Calculated properties

bare Ru(0001), reaction Ta(NMe2)5 → C10H29N5Ta* + H* (by C-H scission; Ta(NMe2)5 = pentakis(dimethylamido)tantalum) at a full inhibitor layer of aniline (bound by aniline → C6H6N* + ½ H2; 1.9 per nm²), 1.57 nm² cell, gas at 10 Pa by transition-state theory on optB88-vdW//r²SCAN+rVV10 (remark: not checked against measurements; a product has no bond to the surface, and might desorb; with estimated vibrations) → log10(k_rev/s⁻¹) at 250 °C 11.2
a-SiO2 (4.1 OH/nm²), reaction O-H* + Hf(MeCp)2Me(OMe) → O-Hf(MeCp)2(OMe)* + CH4 (Hf(MeCp)2Me(OMe) = methoxo(methyl)bis(methylcyclopentadienyl)hafnium) at a full inhibitor layer of acetic acid (bound by AcOH + OH* → C2H3O2* + H2O; 3.4 per nm²), 1.45 nm² cell, gas at 10 Pa by transition-state theory on r²SCAN+rVV10 (remark: not checked against measurements; a spectator ligand has slipped on or left its metal; one patch of a glass that a learned potential made; the slab has a lower form; with estimated vibrations) → log10(k_rev/s⁻¹) at 250 °C -4.3
amorphous Al2O3 with 7.2 OH per nm², reaction OH* + PhPO3H2 → C6H6O3P* + H2O (PhPO3H2 = phenylphosphonic acid), 1.11 nm² cell, gas at 10 Pa by transition-state theory on rev-vdW-DF2//r²SCAN+rVV10 (remark: this method missed its lab check on sticking probabilities; one patch of a glass that a learned potential made; the slab has a lower form; with estimated vibrations) → log10(k_rev/s⁻¹) at 250 °C 9.7, log10 of the reactive sticking probability at 250 °C 0.0
clean Mo(110), reaction MoO2Cl2 → MoOCl2* + O* at a full inhibitor layer of trichloro(propyl)silane (bound by Si(nPr)Cl3 → SiC3H7* + 3 Cl*; 2.0 per nm²), 1.54 nm² cell, gas at 10 Pa by transition-state theory on optB88-vdW//r²SCAN+rVV10 (remark: not checked against measurements; its electronic state is in doubt; the inhibitors move aside, over an unknown barrier; with estimated vibrations) → log10(k_rev/s⁻¹) at 400 °C 11.6, log₁₀ of the forward reaction rate per surface site (s⁻¹) at 400 °C, back reaction ignored 4.2
amorphous Si3N4 surface with 4.3 NH2 nm⁻² and 4.3 NH nm⁻², reaction N-H* + Ru(EtCp)2 → N-Ru(EtCp)* + EtCpH (Ru(EtCp)2 = bis(ethylcyclopentadienyl)ruthenium) at a full inhibitor layer of 2,2,6,6-tetramethyl-3,5-heptanedione (enol) (bound by Hthd + NH2* → C11H19O2* + NH3; 1.7 per nm²), less one molecule per cell,, 1.16 nm² cell, gas at 10 Pa by transition-state theory on optB88-vdW//r²SCAN+rVV10 (remark: not checked against measurements; its edge-sharing tetrahedra may be unusually reactive; one patch of a glass that a learned potential made; the reference layer relaxed to a lower form; the slab has a lower form; with estimated vibrations) → log10(k_rev/s⁻¹) at 250 °C 7.2, Arrhenius-form activation energy for release of the gaseous product from the surface at 250 °C 1.73 eV, lg(k_des/s⁻¹) for gaseous product desorption, T = 250 °C 1.8
bare W(110), reaction MoOCl4 → MoOCl3* + Cl* at a full inhibitor layer of (dimethylamino)trimethylsilane (bound by SiMe3(NMe2) → SiC5H14N* + ½ H2; 2.0 per nm²), 1.48 nm² cell, gas at 10 Pa by transition-state theory on rev-vdW-DF2//r²SCAN+rVV10 (remark: not checked against measurements; other bonds change too; the inhibitors move aside, over an unknown barrier; with estimated vibrations) → log10(k_rev/s⁻¹) at 400 °C 8.3
bare TiN(100), reaction Mo(PhEt)2 → C16H19Mo* + H* (by C-H scission, on the surface's metal atoms; Mo(PhEt)2 = bis(ethylbenzene)molybdenum) at a full inhibitor layer of acetylacetone (enol) (bound by Hacac → C5H7O2* + ½ H2; 3.4 per nm²), less one molecule per cell,, 1.78 nm² cell, gas at 10 Pa by transition-state theory on rev-vdW-DF2//r²SCAN+rVV10 (remark: not checked against measurements; a product has no bond to the surface, and might desorb; its electronic state is in doubt; with estimated vibrations) → log10(k_rev/s⁻¹) at 250 °C 7.1
bare C54-TiSi2(001), reaction Ru(tmm)(CO)3 → Ru(tmm)(CO)2* + CO* (Ru(tmm)(CO)3 = tricarbonyl(trimethylenemethane)ruthenium) at a full inhibitor layer of 3-hexyne (bound by hexyne → C6H9* + H*; 2.6 per nm²), less one molecule per cell,, 1.57 nm² cell, gas at 10 Pa by transition-state theory on rev-vdW-DF2//r²SCAN+rVV10 (remark: not checked against measurements; other bonds change too; the slab has a lower form; with estimated vibrations) → log10(k_rev/s⁻¹) at 250 °C 10.1
a-HfO2 (6.7 OH/nm²), reaction O-H* + MoCl5 → O-MoCl4* + HCl at a full inhibitor layer of acetic acid (bound by AcOH + OH* → C2H3O2* + H2O; 6.7 per nm²), less one molecule per cell,, 1.19 nm² cell, gas at 10 Pa by transition-state theory on r²SCAN+rVV10 (remark: not checked against measurements; a surface atom is drawn up, over an unknown barrier; from a constrained structure, not a true saddle; one patch of a glass that a learned potential made; other bonds change too; with estimated vibrations) → log10(k_rev/s⁻¹) at 400 °C -9.2
hydroxylated m-ZrO2(-111) surface (4.5 bridging OH/nm²), reaction O-H* + MoO2Br2 → O-MoO2Br* + HBr, 1.33 nm² cell, gas at 10 Pa by transition-state theory on r²SCAN+rVV10 (remark: this method missed its lab check on sticking probabilities; with estimated vibrations) → log10(k_rev/s⁻¹) at 250 °C 10.7, log10 of the reactive sticking probability at 250 °C 0.0
amorphous RuO2 film on Ru(0001) bearing 3.8 OH/nm² (model of the native oxide on Ru), reaction O-H* + Ru(tmm)(CO)3 → O-Ru(CO)3(tmm·H)* (Ru(tmm)(CO)3 = tricarbonyl(trimethylenemethane)ruthenium) at a full inhibitor layer of bis(dimethylamino)dimethylsilane (bound by SiMe2(NMe2)2 + H* → SiC4H12N* + C2H7N; 1.9 per nm²), 1.57 nm² cell, gas at 10 Pa by transition-state theory on optB88-vdW//r²SCAN+rVV10 (remark: not checked against measurements; from a constrained structure, not a true saddle; its electronic state is in doubt; one patch of a glass that a learned potential made; other bonds change too; the true top may be higher; with estimated vibrations) → log10(k_rev/s⁻¹) at 250 °C 9.9
wz-CoO(0001) with 5.7 bridging OH nm⁻², as a model of the native oxide on cobalt, reaction O-H* + Mo(NMe2)4 → O-Mo(NMe2)3* + HNMe2 (Mo(NMe2)4 = tetrakis(dimethylamido)molybdenum), 1.40 nm² cell, gas at 10 Pa by transition-state theory on HSE06-D3(BJ)//r²SCAN+rVV10 (remark: r2SCAN+rVV10 missed its lab check on sticking probabilities; a spin crossing wasn't calculated) → log10(k_rev/s⁻¹) at 250 °C 7.0, log10 of the reactive sticking probability at 250 °C 0.0
bare WC(0001), ending in W, reaction Ru(EtCp)2 → C14H17Ru* + H* (by C-H scission; Ru(EtCp)2 = bis(ethylcyclopentadienyl)ruthenium) at a full inhibitor layer of aniline (bound by aniline → C6H6N* + ½ H2; 3.4 per nm²), less one molecule per cell,, 0.88 nm² cell, gas at 10 Pa by transition-state theory on rev-vdW-DF2//r²SCAN+rVV10 (remark: not checked against measurements; with estimated vibrations) → log10(k_rev/s⁻¹) at 250 °C 4.5, log10 of the reactive sticking probability at 250 °C 0.0
clean Cu(111), reaction HfCl4 → HfCl3* + Cl* at a full inhibitor layer of ethanol (bound by EtOH → C2H5O* + ½ H2; 4.7 per nm²), less one molecule per cell,, 1.48 nm² cell, gas at 10 Pa by transition-state theory on r²SCAN+rVV10 (remark: not checked against measurements; the inhibitors move aside, over an unknown barrier; with estimated vibrations) → log10(k_rev/s⁻¹) at 250 °C 10.7
bare Pt(111), reaction Mo(PhEt)2 → C16H19Mo* + H* (by C-H scission; Mo(PhEt)2 = bis(ethylbenzene)molybdenum), 1.07 nm² cell, gas at 10 Pa by transition-state theory on optB88-vdW//r²SCAN+rVV10 (remark: r2SCAN+rVV10 missed its lab check on sticking probabilities; crowded by its periodic images; its electronic state is in doubt; with estimated vibrations) → log10(k_rev/s⁻¹) at 250 °C 3.3